| formula | system | functional | remark | quadrupole coupling C_Q of ⁶⁷Zn [MHz] |
|---|---|---|---|---|
| low-density a-InGaZnO₄ model with ρ = 4.75 g·cm⁻³ | Zn atom (bonded to 4 O and 1 H; to 4 O without the defect; 2.13 Å from the defect) at interstitial H (charge -1; as H on metal; nearest metals Zn at 1.6 Å, In at 2.1 Å, Zn at 2.1 Å, Ga at 3.0 Å and In at 3.2 Å) | HSE06 on r2SCAN geometries | such values missed their lab check; a learned potential made the glass; usually not the lowest form at this charge | 42.1 |